r²SCAN+D3(BJ)+SOC gives PdTh [#62] a density of states within about 0.2 eV of the Fermi level of 0.816 states/eV per atom.

PET-OMAD-S (machine-learned potential) predicts that Ru3MoV2Si3 [#38] has a shear modulus (Hill average) of 102.7 GPa, a Young's modulus (Hill average) of 268.7 GPa, a Poisson's ratio (Hill average) of 0.308, a longitudinal speed of sound in a polycrystal of 6.788 km/s, a transverse speed of sound in a polycrystal of 3.576 km/s and an elastic Debye temperature of 500.6 K.

HSE06@PBE predicts that cubic perovskite TaAgO3 has a calculated band gap of 3.3 eV.

DFT (PBEsol) gives B2 RuSc (12 GPa) (remark: without LO-TO splitting) a top optical phonon of 247 cm-1.